[r2SCAN] Zr2Ta3Si4 (P21/c), (010) surface, 3.4 Å film: density of states within about 0.2 eV of the Fermi energy = 0.736 states/eV per atom
[PBEsol] SrAgAl2Si(100) (Imm2), 8.4 Å thick layer: density of states within about 0.2 eV of the Fermi energy = 0.430 states/eV per atom